At the r2SCAN level, InGa3N2As2 (space group R3m) shows a lowest Γ-point phonon frequency excluding acoustic modes (imaginary reported as negative) of 37.62 1/cm.
At the SCAN+rVV10 level, Sc at the Ge position in GeSe2 (space group I-42d) (1 out of 10) (remark: doubtful: it includes the strain energy of another functional's geometry) shows a substitution energy of -1.86 eV.
At the AM05 level, MgAl2S4 (space group I-42m) shows a directionally averaged hole effective mass (harmonic mean) of 1.117 m_0.
At the r2SCAN level, a neutral O vacancy (next to 2 Rh) in Ba4RhO6 (space group I4/mmm) (33-atom cell, from the pure elements) shows a formation enthalpy of 2.91 eV.
According to rev-vdW-DF2, Hf at the Mo position (15-fold site) in Mo5Si3 (space group C2/c) (1 out of 20) has a D(E) averaged from about 0.4 eV below to about 0.4 eV above E_F of 0.596 states/eV per atom.
At the MACE-MPA-0 (machine-learned potential) level, HfTa4Ti3Si4 (space group Amm2) shows a formation energy from the elements of -0.62 eV atom⁻¹.
According to OFR2, a neutral vacancy on the Mn sublattice in KMnCl3 (space group I4/mcm) (30-atom host supercell, chemical potentials taken from the elemental phases) (remark: doubtful: it includes the strain energy of another functional's geometry) has a formation enthalpy of 2.12 eV.
According to HISS, Ga4Se3S (space group Pmc21) has a calculated widest gap in the density of states around E_F of 2.253 eV and a calculated energy gap between occupied and unoccupied states of 2.253 eV.
At the rVV10 level, a two-dimensional structure of GeS (space group P3m1) (number of layers: 1) shows an average nearest-neighbor distance of 2.436 Å, a vertical height h between the lowest and highest atoms of 1.355 Å and a lattice parameter along the a axis of 3.507 Å.
At the TM level, In at the Cd position in CdZn3S3Se (space group Pma2) (1 out of 4) (remark: doubtful: it includes the strain energy of another functional's geometry) shows a substitution energy of 1.31 eV.
According to r2SCAN+SOC, Hf2TaS4Se2 (space group C2/m) (remark: doubtful: it includes the strain energy of another functional's geometry) has a formation energy from the elements of -1.48 eV atom⁻¹.
At the PET-OMAD-S (machine-learned potential) level, a neutral vacancy on the Ag sublattice (next to 2 Ag and 10 Pt) in Pt13Ag3 (space group Amm2) (platinum-rich, 32 atoms/cell) shows a formation enthalpy of 1.02 eV.